First-principles data

Y4Se3S (Pm-3m)
functional: hybrid DFT (HSE06)
remark: doubtful: it includes the strain energy of another functional's geometry
formation energy per atom: -2.0 eV atom⁻¹

CoPtSi<sub>2</sub> (Pmn2<sub>1</sub>)
functional: LAK
N(E) within ~0.2 eV of E<sub>F</sub>: 0.151 states/eV per atom

Mg<sub>3</sub>HgS<sub>4</sub> (P-43m), under biaxial strain of +3% in the (110) plane, other dimensions fixed
functional: EV93
orientationally averaged electronic relative permittivity ε<sub>r</sub>,∞: 4.505
static refractive index n(0) averaged over directions: 2.123

BeCdSi2As4 (I-4), -2.25% uniaxial strain along [001], other dimensions held
functional: DFT-PBEsol
minimum optical phonon frequency ω<sub>min</sub> at the Γ point (imaginary modes negative): 67.63 cm^-1